Calculated properties

DFT-r2SCAN predicts that ErTi₂Ga₄ in I4/mmm, #139 has a colour CIELAB (L*) of 76, a colour CIELAB (a*) of 1, a colour CIELAB (b*) of 2 and a colour CIELAB (C*) of 2.